Calculated properties

rev-vdW-DF2 run on AlHI2 adsorbed on Al/Cu-terminated η2-CuAl(001) (axes b < c < a) finished: shortest bond from adsorbate Al to surface Cu = 2.35 Å, shortest bond from adsorbate Al to surface Al = 2.71 Å, shortest bond from adsorbate H to surface Al = 1.77 Å, shortest bond from adsorbate I to surface Al = 2.83 Å, Al-H bond length within the adsorbate = 1.77 Å, longest Al-I bond length within the adsorbate = 2.71 Å
ωB97M-V/SMD//B3LYP-D4 run on F⁻-induced Si–O bond scission in the SiO2 model cluster Si(OSiH3)2F-OSiH3 in water, microsolvated by 3 extra waters, 1 mol/L etchant, associative route (remark: this method missed its lab check) finished: electronic energy of the intermediate relative to the separated reactants (adduct) = -78.2 kJ/mol
PBEsol ΔSCF on r2SCAN geometries run on monoclinic HfO2 (P21/c), C on O's site next to interstitial Cu, charge -1, on the O site with 4 Hf at 2.14 to 2.25 Å, atom: Cu with 3 O at 1.90 to 2.44 Å, 1 C at 1.92 Å and 5 Hf at 2.57 to 2.81 Å, part of the defect (remark: such values missed their lab check, which had only other elements) finished: core-level Cu 2p binding-energy shift (relative to Cu on Hf's site at charge -3) = 2.81 eV
HSE06-D3(BJ)//r2SCAN+rVV10 run on α-cristobalite SiO2(101) with 4.9 single silanols per nm², reaction O-H* + SnI4 → O-SnI3* + HI (first ligand exchange), 1.63 nm² cell finished: theoretical gap of the thin slab with its surface states (before the step) = 7.75 eV, highest occupied level of the slab (before the step, relative to vacuum) = -9.20 eV, lowest unoccupied level of the slab (before the step, relative to vacuum) = -1.44 eV, theoretical gap of the thin slab with its surface states (after the step, with any gaseous product gone) = 3.77 eV, highest occupied level of the slab (after the step, with any gaseous product gone, relative to vacuum) = -7.61 eV, lowest unoccupied level of the slab (after the step, with any gaseous product gone, relative to vacuum) = -3.84 eV
DFT-r2SCAN run on amorphous In-Zn mixed oxide with a molar In-to-Zn ratio of 1:5, O atom (bonded to 4 Zn; 2.99 Å from the defect) at interstitial H (charge -1; as H on metal; nearest metals Zn at 1.7 Å, In at 1.9 Å, Zn at 2.7 Å, Zn at 2.8 Å and Zn at 3.0 Å) (remark: such values missed their lab check; a learned potential made the glass; usually not the lowest form at this charge; includes a lasting rearrangement of the glass) finished: quadrupole coupling C_Q of ¹⁷O = 2.64 MHz, field-gradient asymmetry η = 0.39
r2SCAN+rVV10 run on bare W(100) following fluorine adsorption, 7.5 × 10¹⁴ cm⁻² F added, removal of one surface atom as WF6(g), 0.80 nm² surface cell (remark: not checked against measurements; an upper bound; r2SCAN+rVV10's magnetism here may be an artefact) finished: removal energy (at the easiest site found, with any ligands taken from the surface) = 9.42 eV
PBEsol + harmonic transition-state theory on rescaled r2SCAN geometries and vibrations run on hexagonal tungsten carbide (WC) (P-6m2), diffusion of interstitial P, in its stable configuration P displaces C and occupies its site, in the direction of fastest diffusion, which lies in the (001) plane (remark: not checked against measurements; the small cell strains the interstitial, raising its energy; the small cell strains the saddle, raising its energy; the barrier within one plane is at rougher settings; one saddle of the network is mostly a move of host atoms, with an assumed prefactor; one hop wasn't confirmed by a DFT saddle, so a barrier may be higher; most of the impurity would be trapped at vacancies, so a measured diffusivity would be lower) finished: log10 of the diffusivity in m²/s (100 °C) = -31.3, log10 of the diffusivity in m²/s (400 °C) = -20.5, log10 of the diffusivity in m²/s (800 °C) = -15.5, activation energy of diffusion (Arrhenius slope at 400 °C) = 1.79 eV, log10 of the diffusion prefactor D0 in m²/s (400 °C) = -7.1
DFT-r2SCAN run on CoAl (Pm-3m), in tension along [110], other stresses relaxed (remark: this method missed its lab check; run without spin, though a magnetic state lies lower at the highest stress; in r2SCAN an instability sets in before the peak) finished: ideal tensile strength (first peak of the true stress) = 40.3 GPa, ratio of the ideal strength to the Young's modulus = 0.114